Simulation summary

hexagonal Mg$_{2}$ZnO$_{3}$ (space group P$\bar{6}$m2); GGA-PBEsol; energy per atom referenced to the P$\bar{3}$m1 atomic arrangement -4.082 meV atom⁻¹
hexagonal WMoTe$_{4}$ (space group P$\bar{6}$m2); DFT-LDA (remark: doubtful: it includes the strain energy of another functional's geometry); energy per atom referenced to the P$\bar{3}$m1 atomic arrangement 0.793 meV atom⁻¹
ScGaN2 (space group P3m1); GGA-PBEsol; energy per atom referenced to the P$\bar{3}$m1 atomic arrangement 3.521 meV atom⁻¹
trigonal ScCu$_{2}$GaO$_{4}$ (space group P312); DFT-LDA (remark: doubtful: it includes the strain energy of another functional's geometry); energy per atom referenced to the P$\bar{3}$m1 atomic arrangement 10.61 meV atom⁻¹
trigonal Cu$_{2}$InAlO$_{4}$ (space group P$\bar{3}$1m); r²SCAN (remark: doubtful: it includes the strain energy of another functional's geometry); energy per atom referenced to the P$\bar{3}$m1 atomic arrangement -59.25 meV atom⁻¹
trigonal Cu$_{2}$CdSnO$_{4}$ (space group P$\bar{3}$1m); PBEsol+U (remark: doubtful: it includes the strain energy of another functional's geometry); energy per atom referenced to the P$\bar{3}$m1 atomic arrangement -239.9 meV atom⁻¹
trigonal Cu$_{2}$AlGaO$_{4}$ (space group P312); PBE0 (remark: doubtful: it includes the strain energy of another functional's geometry); energy per atom referenced to the P$\bar{3}$m1 atomic arrangement -4.145 meV atom⁻¹
HfNbAlC (space group P-6m2); SCAN (remark: doubtful: it includes the strain energy of another functional's geometry); energy per atom referenced to the P$\bar{3}$m1 atomic arrangement 4.069 meV atom⁻¹